H2 on Al/Ni-terminated NiAl(110) in the presence of preadsorbed iodine (7.5 × 10¹⁴ atoms/cm²), supercell area of 0.94 nm² by r2SCAN+rVV10//rev-vdW-DF2 (remark: a rough estimate, and no saddle) => energy barrier for the molecule to penetrate the adlayer, relative to the gas phase 0.66 eV
SiH3N(CH3)2 adsorbed on Si-terminated NbSi2(10-12) precovered with 9.1 Cl per nm², 1.53 nm² cell by optB88-vdW//rev-vdW-DF2 (remark: the layer has a lower arrangement that the search missed; the search may have missed a lower arrangement of the layer; may include a further rebuilding of the surface; a rough estimate, and no saddle; the path's top lies elsewhere) => energy barrier for the molecule to penetrate the adlayer, relative to the gas phase 0.41 eV
SiH3N(CH3)2 adsorbed on Si-terminated Mo3Si(110) precovered with 5.9 I per nm², supercell area of 1.35 nm² by optB88-vdW//rev-vdW-DF2 (remark: a rough estimate, and no saddle; the path's top lies elsewhere) => energy barrier for the molecule to penetrate the adlayer, relative to the gas phase 1.03 eV